We ran GLLB-SC on tantalum(V) nitride [#44] (-1.5% biaxial strain in the (001) plane) and found that its theoretical Eg is 2.50 eV.
When SnPtS2Se2 [#6] (+2.4% uniaxial strain along [010], other dimensions held) is calculated with LDA, the theoretical Eg is 0.00 eV.